Simulation summary

[r²SCAN+D3(BJ)-ATM] Mg3Zn4O7 (C2/m), neutral Zn vacancy (site 1 of 2), 42-atom cell: total spin magnetic moment of the cell = 1.982 μ_B, largest on-site spin moment = 0.187 μ_B
[r²SCAN+rVV10] cubic barium stannate (Pm-3m, cubic), Ga(Sn), 1/8 substitution (remark: doubtful): total spin magnetic moment of the cell = 0.000 μ_B, largest on-site spin moment = 0.000 μ_B
[r²SCAN+rVV10] GeCu2O4 (C2/c), Fe substituting for Cu, 1 in 8 (remark: doubtful: the moment doesn't fit the electron count, so bands are partly filled on this k-mesh): total spin magnetic moment of the cell = 3.511 μ_B, largest on-site spin moment = 3.744 μ_B
[PBEsol+D3(BJ)] AgRb5Sb2 (R-3m, rhombohedral), neutral v(Rb) (next to 8 Rb and 6 Sb), 32-atom supercell: total spin magnetic moment of the cell = 0.988 μ_B, largest on-site spin moment = 0.105 μ_B